Simulation summary

Compound, Space group, System, Functional, "Near-Fermi-level density of states (DOS, window half-width ≈ 0.4 eV) [states/eV per atom]"
CuIr3Hf4, "Pmm2, orthorhombic", "substitutional Zn impurity at the Cu site, 1/4 substitution", optB88-vdW, 0.628
Co2RuW, "P4/mmm, tetragonal", "neutral W on the Ru site, 32-atom simulation cell", DFT-LDA, 0.902
In8Mg3Sr3, "Immm, orthorhombic", "substitutional Y impurity at the Sr site (17-fold site), 16.7% Y-doped", optB88-vdW, 0.378
CuAuSrGe2, "I-4m2, tetragonal", "substitutional Sn impurity at the Ge site, 1/10 substitution", HSE06 hybrid DFT, 0.273
AgMg3Ca2, "P63/mmc, hexagonal", "substitutional Pb impurity at the Ag site, 1/6 substitution", r2SCAN meta-GGA, 0.556
MgNi2Sb, Fm-3m, "Ag substituting for Ni, 1 in 16", HISS, 0.270
Cr4TaTi, "F-43m, cubic", "neutral missing Cr atom, 24-atom simulation cell", DFT-LDA, 0.907
PdBaN, "P42/mmc, tetragonal", "neutral missing N atom, 24-atom simulation cell", DFT (PBEsol), 0.528
Nb2Te, "P4/nmm, tetragonal", -, DFT-LDA, 0.687
Ti2AlN, P63/mmc, "Si substituting for Al, 25% Si", r2SCAN meta-GGA, 0.422
GaTi2C MAX phase, -, "substitutional Si impurity at the Ga site, 1/8 substitution", r2SCAN+D3(BJ), 0.339
3R-lithium titanium disulfide, -, -, r2SCAN-L, 0.579